First-principles data

* a free-standing (001) film of 6 cation layers cut from tetragonal (P42/nmc) HfO2, indexed on a 3.6 × 3.6 × 5.2 Å cell, with 1 × (O replaced by NH) on each face per 25 Å² cell: LDA on r2SCAN+rVV10 geometries (remark: not checked against measurements; the bare film is only metastable; it may have no barrier to the lower form; only metastable) ΔE_rxn of the bare slab with NH3, evolving H2O, per O exchanged for NH (negative if exothermic) 0.894 eV
* gas-phase dissociative electron attachment e⁻ + SbH2(OSiMe3) → SbH2⁻ + OSiMe3: r2SCAN-D4//ωB97X-D3(BJ) (remark: not checked against measurements) Eth (thermochemical, 0 K) 1.92 eV
* extra Ta atom in organosilicate glass (SiCOH) with CH2 as a quarter of its bridges, charge +3, Fermi level at mid-gap, mean over cells' lowest sites: DFT (r2SCAN) (remark: not checked against measurements; the glass is a bond-switching model) E_sol (ref. bulk Ta) 8.50 eV, solution energy relative to a free Ta atom 0.58 eV
* amorphous In-Ga oxide (In:Ga = 2:1), O atom (bonded to 2 In and 1 Ga; 2.83 Å from the defect) at an O vacancy (charge 0; the missing O was bonded to 1 In and 2 Ga; nearest metals In at 1.8 Å, Ga at 1.8 Å, Ga at 2.7 Å, Ga at 3.0 Å and In at 3.6 Å): LAK on r2SCAN geometries (remark: such values missed their lab check; a learned potential made the glass; the structure isn't a minimum in HSE06; it may ionize in a larger cell) ¹⁷O quadrupole coupling C_Q (eQV_zz/h) 4.82 MHz
* β-Ga2O3 (space group C2/m), Br on O's site, charge +1, on the O site with 3 Ga at 1.84 to 1.94 Å: DFT (r2SCAN) (remark: such values missed their lab check) initial-state contribution to the O 1s XPS binding-energy shift from the pristine crystal, averaged over 2 atoms 2.8 Å from the defect centre 0.20 eV, initial-state contribution to the O 1s XPS binding-energy shift from the pristine crystal, averaged over 2 atoms 2.9 Å from the defect centre 0.35 eV, initial-state O 1s ΔBE referenced to the defect-free host (1 atom, distance to defect center 3.0 Å, algebraic minimum over 2 nonequivalent sites at that distance) 0.49 eV, initial-state O 1s core-level shift (CLS, binding-energy scale) from pristine bulk for one atom in the shell 3.0 Å from the defect center, higher in value of the shell's 2 site classes 0.61 eV, oxygen 1s initial-state chemical shift in binding energy, referenced to the perfect lattice and averaged over the 2 atoms in the lower-valued of 2 distinct sets lying 3.1 Å from the centre of the defect 0.34 eV, mean O 1s BE shift vs. defect-free bulk in the initial-state approximation (2 atoms 3.1 Å from the defect centre, higher-valued of 2 groups at this distance) 0.55 eV
* a-GaZnO (Ga:Zn = 1:1), O atom (neighbours Ga at 1.85 Å (which has 4 O), Zn at 1.87 Å (3 O), Zn at 1.95 Å (4 O); 3.61 Å from the defect) at an O vacancy holding one H (charge 0; as H on metal; the missing O was bonded to 2 Ga and 2 Zn; nearest metals Ga at 1.7 Å, Ga at 1.9 Å, Zn at 2.2 Å, Zn at 2.4 Å and Zn at 3.5 Å): LAK on r2SCAN geometries (remark: not checked against measurements; a learned potential made the glass; this form is never the stable one in HSE06) one-third of the trace of the ¹⁷O hyperfine tensor -62.7 MHz, ¹⁷O hyperfine tensor eigenvalue closest to zero -52.2 MHz, intermediate-magnitude principal value of the ¹⁷O hyperfine tensor -52.3 MHz, ¹⁷O hyperfine principal value (largest in magnitude) -83.7 MHz
* gallium nitride, complex of Ga-site Fe and Ga-site Sn, net spin 5 μB at charge +1 and 4 μB at charge 0, in a metastable form at charge 0: DD-r2SCAN (remark: such values missed their lab check) Franck–Condon relaxation energy in charge state +1 after a vertical transition from charge state 0 0.57 eV, Huang-Rhys parameter for charge state +1, from the relaxed geometry of charge state 0 8.2, accepting-mode phonon energy ħΩ for charge state +1, along the +1/0 configuration coordinate 64 meV, Franck–Condon relaxation energy in charge state 0 after a vertical transition from charge state +1 0.54 eV, Huang-Rhys parameter for charge state 0, from the relaxed geometry of charge state +1 8.2, accepting-mode phonon energy ħΩ for charge state 0, along the +1/0 configuration coordinate 60 meV
* a single Cr adatom at a close-packed step of Au(100): transition-state theory on r2SCAN+rVV10 (remark: this method missed its lab check on barriers; the prefactor is assumed, and may be tenfold off) push-out rate per path for descending the step at 25 °C 3.3e+06 s⁻¹, push-out rate per path for descending the step at 100 °C 5.5e+07 s⁻¹, push-out rate per path for descending the step at 250 °C 1.4e+09 s⁻¹, push-out rate per path for descending the step at 400 °C 8.2e+09 s⁻¹
* cleavage of CH3CH2I* into CH2CH2I* and H* on the (0001) face of ruthenium predosed with 3.1 Me-amd per square nanometre, 1.59 nm² cell, Me-amd: N,N'-dimethylacetamidinate: harmonic transition-state theory on RPBE//rev-vdW-DF2 (remark: only an estimate, as no saddle converged; may be too fast, as any rise to the separated fragments isn't counted; a reactant or product has no intact minimum; further bonds break past the saddle; the reactant is unbound in this method, so this means little) log10(k1/s⁻¹), forward step, T = 200 °C 1.4, log10(k1/s⁻¹), forward step, T = 300 °C 3.3, log10(k1/s⁻¹), forward step, T = 400 °C 4.7
* otherwise clean InN(10-10), reaction NH3(g) + Cl* → NH2* + HCl(g) (exchange with a surface group; the molecule's H atom bonds to the surface group's Cl atom, and the rest of the molecule stays on the surface) at a surface In atom, a neighbouring N bears H, 1.61 nm² cell: rev-vdW-DF2//r2SCAN+rVV10 (remark: not checked against measurements) E_ads before reaction (negative = bound) -1.57 eV, energy of the separated products relative to the separated reactants 0.88 eV
* aluminum nitride, complex of Al-site Y and a vacancy on the N sublattice, charge -2, spin 1/2, about Cs symmetry, nucleus: Al with 4 N at 1.86 to 1.90 Å, 5.3 Å from the atom with the most spin, mean of 2 alike: PBEsol on HSE06 geometries (remark: the isotropic part lacks core polarization) ²⁷Al isotropic hyperfine coupling constant 39.9 MHz, ²⁷Al anisotropic hyperfine constant b (A∥ = a + 2b) 2.13 MHz
* an O vacancy with added H near the interface of orthorhombic HfO2(100) on amorphous SiO2, 0.3 Å into the orthorhombic HfO2 from interface 1: HISS (remark: one site in one model; shallow levels aren't counted; the passivant doesn't stay bonded at the defect; includes a wider rearrangement of the stack; its depth differs with its charge) equilibrium defect charge state for EF at the orthorhombic HfO2 VBM 3 e, stable charge state with the Fermi level at the CBM of orthorhombic HfO2 -1 e